## Li2CuSb (space group P63/mmc)
r2SCAN results
magnetization M: 0.0 μB per atom

## orthorhombic Al4Si3O12 (space group Pnma, #62)
HSE06 results
magnetization M: 0.0 μB per atom

## HfSe3 (space group P21/m)
HSE06+D3 results
computed min. direct gap: 1.04 eV
ρ_calc: 7.75 g/cm^3
energy above the convex hull of competing phases: -58 meV atom⁻¹

## rhombohedral Fe2CrVO6 (space group R3, #146)
r2SCAN+U with independent particles and r2SCAN+U's gap, where absorption reaches 1 per μm results
remark: by direct transitions alone, 0.08 eV above the indirect gap
E(α = 1 μm⁻¹): 1.11 eV

## (170)-oriented orthorhombic YGe3 surface (space group Cmcm, #63)
LDA results
E_surf: 1.1 J m⁻²

## Mo2O4(P2O7) (space group Pc), temperature: 300
Boltzmann equation in PET-MAD, on a structure that the potential relaxed and DFT didn't results
direction-averaged lattice thermal conductivity at room temperature from the phonon BTE with a machine-learning interatomic potential: 1.55 W m-1 K-1
lattice contribution to the thermal conductivity at room temperature, maximum over all directions (Boltzmann transport, machine-learnt potential): 2.29 W m-1 K-1
min. principal κL (300 K, BTE, MLIP): 1.10 W m-1 K-1
κL anisotropy (max/min) at room temperature from the phonon BTE with an ML potential: 2.07
mean lattice contribution to the thermal conductivity at room temperature with all elements monoisotopic (Boltzmann equation, machine-learnt potential): 1.56 W m-1 K-1
average phonon linewidth as a percentage of frequency at room temperature from a BTE calculation with a machine learning potential (MLP): 4.83 %

## tetragonal HoNiZnSi2 (space group P4/nmm, #129)
r2SCAN results
remark: 4f moments left out
magnetization M: 0.0 μB per atom

## (111)-oriented cubic Ca2Ta2O7 surface (space group Fd-3m, #227)
r2SCAN results
E_surf: 1.6 J m⁻²